With PBEsol, we obtain for orthorhombic SnNbTi$_{2}$ (#63) a lowest zone-centre optic mode frequency (negative when imaginary) of 94.96 cm-1, an electron-phonon coupling constant λ of 0.512 and a mean free path of electrons at room temperature of 2.388 nm.

With PET-OMAD-S (machine-learned potential), we obtain for trigonal Ag$_{2}$Pd$_{2}$MgBa (#164) a lowest zone-centre optic mode frequency (negative when imaginary) of 41.62 cm-1.

Calculations on rhombohedral Sn$_{3}$Zn$_{5}$Se$_{8}$ (#166) with PET-OMat-S (machine-learned potential) yield a lowest zone-centre optic mode frequency (negative when imaginary) of -55.52 cm-1.

With PBEsol, we obtain for LiNbO3-type magnesium titanate (#161) a lowest zone-centre optic mode frequency (negative when imaginary) of 239.8 cm-1, a relative permittivity ε$_{r}$ (electronic contribution, averaged over directions) of 5.146, an orientationally averaged refractive index in the long-wavelength limit of 2.268 and a refractive index difference n$_{e}$ − n$_{o}$ of -0.115. Measurements on MgTiO3 (geikielite (hexagonal), R-3) find a refractive index of 2.19 (mean index).

With HSE06, we obtain for tetragonal LaBaS$_{2}$F (#129) ((100) in-plane biaxial strain of +1%, no out-of-plane cell relaxation) a lowest zone-centre optic mode frequency (negative when imaginary) of 16.64 cm-1.

Calculations on tetragonal Li$_{2}$KF$_{3}$ (#139) with PET-MAD-S 1.6 (machine-learned potential) yield a lowest zone-centre optic mode frequency (negative when imaginary) of 106.5 cm-1.

With r2SCAN, we obtain for rhombohedral Cd$_{4}$MgSe$_{2}$Te$_{3}$ (#160) (at 4 gigapascals) a lowest zone-centre optic mode frequency (negative when imaginary) of 17.26 cm-1.

Calculations on triclinic SnGaKSeS$_{3}$ (#1) (fixed KGaGeSeS$_{3}$ cell) with SevenNet-l3i5 (machine-learned potential) yield a lowest zone-centre optic mode frequency (negative when imaginary) of 52.36 cm-1.

With r2SCAN, we obtain for monoclinic Li$_{3}$Cs$_{2}$I$_{5}$ (#12) (at 8 gigapascals) a lowest zone-centre optic mode frequency (negative when imaginary) of 47.47 cm-1, a relative permittivity ε$_{r}$ (electronic contribution, averaged over directions) of 3.857 and an orientationally averaged refractive index in the long-wavelength limit of 1.964.

Calculations on tetragonal Ga$_{2}$ZnAuLa (#119) with HSEsol yield a lowest zone-centre optic mode frequency (negative when imaginary) of 46.23 cm-1.

With PET-OMat-S (machine-learned potential), we obtain for monoclinic InCoSi (#11) ((010) plane strained biaxially by +1%) a lowest zone-centre optic mode frequency (negative when imaginary) of 98.73 cm-1.

With LDA, we obtain for kesterite-type CZTSe a lowest zone-centre optic mode frequency (negative when imaginary) of 61.62 cm-1.

Calculations on tetragonal Ga$_{5}$PAs$_{4}$ (#119) ((001) plane strained biaxially by -1.6%) with GFN1-xTB (tight binding) yield a lowest zone-centre optic mode frequency (negative when imaginary) of 50.26 cm-1.

Calculations on LaCuOTe (P4/nmm) with PBEsol yield a lowest zone-centre optic mode frequency (negative when imaginary) of 27.23 cm-1.

With r2SCAN, we obtain for orthorhombic cadmium stannate (#55) ((100) plane strained biaxially by -2.4%) a lowest zone-centre optic mode frequency (negative when imaginary) of 77.31 cm-1.

With PBEsol, we obtain for orthorhombic PtTa (#51) a lowest zone-centre optic mode frequency (negative when imaginary) of 68.03 cm-1.